Simulation summary

InAl₃P₂Sb₂(112̄0) surface [R3m] (4.2 Å film) was studied in vdW-DF2, where its calculated band gap equals 1.78 eV.
A (001)-oriented surface of IrPt₈ intermetallic [I4/mmm] (3.9 Å film) was studied in DFT (LDA), where its work function equals 5.83 eV.
Within HISS, silver bismuth telluride (AgBi₃Te₄) [I4/mmm] is found to have a calculated band gap of 0.00 eV.
A (100)-oriented surface of vanadium platinum nitride (V₃PtN) [C2/m] (17.6 Å film) was studied in DFT-PBEsol, where its surface energy equals 2.75 J/m².
Within r2SCAN+SOC, silver at the palladium position (Ag_Pd) in scandium palladium nickel silicide (ScPdNiSi₃) [C2/m] (1 in 8) (remark: doubtful: it includes the strain energy of another functional's geometry) is found to have a substitution energy of 1.59 eV.
Within optB88-vdW, Sc₄RuPd₃ intermetallic [P4/mmm] is found to have a density of states within about 0.4 eV of the Fermi level of 0.565 states/eV per atom.
A (110)-oriented surface of MgHfPtPd intermetallic [F4̄3m] (11.4 Å film) was studied in DFT-HSE06 (remark: doubtful: it includes the strain energy of another functional's geometry), where its surface energy equals 1.46 J/m².
Within GAM, rubidium potassium copper arsenide (Rb₃K₂CuAs₂) [R3̄m] is found to have a bulk modulus of 14 GPa.
A (111)-oriented surface of PdIn₂ intermetallic [Fm3̄m] (18.3 Å film) was studied in DFT (LDA) (remark: doubtful), where its density of states within about 0.2 eV of the Fermi level equals 0.410 states/eV per atom.
BaCuZnAl intermetallic [R3m] was studied in v2-sregTM, where its density of states within about 0.4 eV of the Fermi level equals 0.564 states/eV per atom.
Within DFT-PBEsol, a (001)-oriented surface of titanium chromium carbide (Ti₂Cr₂C₃) [C2/m] (9.6 Å film) is found to have a density of states within about 0.2 eV of the Fermi level of 0.658 states/eV per atom, a spin polarisation near the Fermi level of -4.05 % and a largest spin moment on one atom of 1.028 μB.
wolframite-type gallium tantalate(010) surface (5.6 Å film) was studied in HISS+SOC (remark: doubtful: the cells may differ in a second way, such as a distortion that only some of them made, so their differences needn't come from the stated change), where its calculated smallest direct gap equals 6.424 eV.